Computed values

| crystal | space group | case | functional | remark | change in the fault energy per 1% of sites (estimated for a dilute random solution) [mJ/m²] |
|---|---|---|---|---|---|
| Ru | P63/mmc | Ag on Ru's site at the I1 stacking fault on (0001) | r2SCAN meta-GGA | this method missed its lab check; the reference site may not be converged | -19.1 |
| cubic copper | Fm-3m, cubic | Zn on Cu's site at the coherent twin boundary on (111) | r2SCAN meta-GGA | this method missed its lab check | -1.1 |